Simulation summary

[HSE06] BiRhS in P213: computed minimum direct band gap = 1.32 eV, computed SOC-corrected band gap = 0.75 eV